First-principles data

Q: What does r2SCAN+rVV10//rev-vdW-DF2 give for the surface step SiH2OC(CF3)(CHC(CF3)(O))* → SiHOC(CF3)(CHC(CF3)(O))* + H* on the Ru(0001) surface (remark: not checked against measurements)?
A: The reaction energy (each species adsorbed separately) is -0.07 eV.

Q: What does r2SCAN+rVV10 give for the reaction Ru(tmm)(CO)3 → Ru(tmm)(CO)2* + CO (Ru(tmm)(CO)3 = tricarbonyl(trimethylenemethane)ruthenium) on amorphous InGaZnO4 with 6.9 OH/nm² (1.16 nm² cell) (remark: not checked against measurements; one patch of a glass that a learned potential made; the slab has a lower form)?
A: The reaction energy (from the separated reactants to the adsorbed products) is 0.24 eV, the reaction energy (from the separated reactants to the separated products) is 0.46 eV and the desorption energy of the gaseous product is 0.22 eV.

Q: What does rev-vdW-DF2 give for the reaction RhCl(CO)2* + BH2* → Rh(CO)2* + BH2Cl* on Rh(211) (remark: this method puts whole depositions too far uphill)?
A: The reaction energy (each species adsorbed separately) is 0.17 eV.

Task: estimate the RPBE//rev-vdW-DF2 result for *CH3 → *CH2 + *H on the Al/Ni-terminated NiAl(110) facet (remark: not checked against measurements).
Answer: reaction energy (each species adsorbed separately) 0.53 eV

Q: What does HSE06-D3(BJ)//r2SCAN+rVV10 give for the reaction H* + H* → H2(g) (recombinative desorption) at neighbouring atoms of two dimers in one row (Si-H and Si-H) on Si(001)-(2×1):H at an in-plane strain of +1.5% (2.44 nm² cell) (remark: not checked against measurements)?
A: The reaction energy (to the separated products) is 2.31 eV, the reaction energy (to the adsorbed products, before desorption) is 2.23 eV and the desorption energy of the gaseous product is 0.08 eV.

Task: estimate the HSE06-D3(BJ)//r2SCAN+rVV10 result for the reaction ethanedithiol → C2H5S2* + H* (by S-H scission; ethanedithiol = 1,2-ethanedithiol) on amorphous Al2O3 with 7.2 OH/nm² (1.11 nm² cell) (remark: not checked against measurements; one patch of a glass that a learned potential made; the slab has a lower form).
Answer: reaction energy (from the separated reactants to the adsorbed products) -0.91 eV

Task: estimate the r2SCAN on r2SCAN+rVV10 geometries result for the reaction Si-C + HF → Si-F + H-C of one molecule with one Si-C bond in hydrogenated amorphous silicon carbon nitride (SiCN:H) with 21 at.% H (model composition Si46N32C26H28) (at one 1.91 Å bond picked as typical, with the attacked Si bonded to 2 N and 2 C, and the leaving C to 1 H and 3 Si at angles of 97°, 112° and 127° to the bond) (remark: the same calculation in r2SCAN+rVV10 missed its lab check on reaction energies; the glass is a bond-switching model; this glass's gap and easiest reactions may be those of defects).
Answer: reaction energy (from the free gas and the empty glass, negative if favourable) 0.59 eV

Task: estimate the rev-vdW-DF2 result for CH3CHCH(a) → CH2CHCH(a) + H(a) on the Si-terminated (112) face of the tetragonal polymorph of WSi2 (remark: not checked against measurements).
Answer: reaction energy (each species adsorbed separately) -0.39 eV

Task: estimate the rev-vdW-DF2 result for the reaction Mo(N(CH3)2)* → Mo* + N(CH3)2* on Mo/N-terminated β-Mo2N(001) (remark: this method puts whole depositions too far uphill).
Answer: reaction energy (each species adsorbed separately) 0.54 eV

Task: estimate the RPBE//rev-vdW-DF2 result for the reaction Hf(NH3)CpCl2* → Hf(NH3)CpCl* + Cl* on Hf/N-terminated HfN(100) (remark: this method puts whole depositions too far uphill; the program warned about an electronic state).
Answer: reaction energy (each species adsorbed separately) -0.31 eV

Task: estimate the optB88-vdW//rev-vdW-DF2 result for CH2CHCH(CH2)O(ads) → CH2CH(O)CHCH(ads) + H(ads) on the Ir(111) surface (remark: not checked against measurements).
Answer: reaction energy (each species adsorbed separately) 0.18 eV

Q: What does rev-vdW-DF2 give for the elementary step NbBr* + H* → Nb* + HBr* on NbSi2(10-12) with Si termination (remark: this method puts whole depositions too far uphill; the surface itself rearranges)?
A: The reaction energy (each species adsorbed separately) is 2.51 eV.

Task: estimate the r2SCAN+rVV10//rev-vdW-DF2 result for *RuCl(CO)3 → *Ru(CO)3 + *Cl on RuAl(100) (Al-terminated) (remark: this method puts whole depositions too far uphill).
Answer: reaction energy (each species adsorbed separately) -1.23 eV

Task: estimate the optB88-vdW//rev-vdW-DF2 result for *SiClF → *SiCl + *F on CoSi2(111) (Si-terminated) (remark: not checked against measurements).
Answer: reaction energy (each species adsorbed separately) 0.33 eV

Q: What does r2SCAN+rVV10//rev-vdW-DF2 give for the surface reaction SiI3* → SiI2* + I* on the Ni-terminated δ-Ni2Si(100) surface (axes b < a < c) (remark: not checked against measurements; a bond is so stretched that an adsorbate may be little more than its pieces)?
A: The reaction energy (each species adsorbed separately) is -0.85 eV.

Task: estimate the r2SCAN+rVV10//rev-vdW-DF2 result for *Al(CH3)2BrCl → *Al(CH3)2Cl + *Br on the Al/Sc-terminated Al3Sc(111) facet (remark: this method puts whole depositions too far uphill).
Answer: reaction energy (each species adsorbed separately) -0.46 eV